With r2SCAN+rVV10, we obtain for C11H20Cl3GaN2 (space group P-1) a 4p orbital population per Ga atom (occupied states) of 1.0, a VBM-referenced center of mass of the occupied Ga 4p partial DOS of -3.24 eV, a 2p orbital population per C atom (occupied states) of 2.9, a VBM-referenced center of mass of the occupied C 2p partial DOS of -4.63 eV, a 3p orbital population per Cl atom (occupied states) of 5.5 and a VBM-referenced center of mass of the occupied Cl 3p partial DOS of -1.97 eV.

Calculations on Pd4AlGe (space group Pmc21) with r2SCAN yield a 4d orbital population per Pd atom (occupied states) of 9.3, an occupied Pd 4d band centre relative to EF of -3.37 eV, a 3p orbital population per Al atom (occupied states) of 2.0, an occupied Al 3p band centre relative to EF of -3.86 eV, a 4s orbital population per Ge atom (occupied states) of 1.4 and an occupied Ge 4s band centre relative to EF of -9.47 eV.

Calculations on BaCo2Ge2 (space group I4/mmm) with r2SCAN yield a 4p orbital population per Ge atom (occupied states) of 3.4 and an occupied Ge 4p band centre relative to EF of -2.78 eV.

Calculations on Cu2Au8Ge (space group Immm) with r2SCAN yield a 4p orbital population per Ge atom (occupied states) of 3.0 and an occupied Ge 4p band centre relative to EF of -4.34 eV.